Simulation summary

* reaction ZrCp2Cl2* + AlCl2* → ZrCp2Cl* + AlCl3* on Al-terminated D023-ZrAl3(110): harmonic transition-state theory on r²SCAN+rVV10//rev-vdW-DF2 (remark: the same calculation in rev-vdW-DF2 missed its lab check on barriers; a lower minimum lies just before the saddle) lg(kf/s⁻¹) at 200 °C, site-normalised, unit coverages 13.0, lg(kf/s⁻¹) at 300 °C, site-normalised, unit coverages 13.1, lg(kf/s⁻¹) at 400 °C, site-normalised, unit coverages 13.1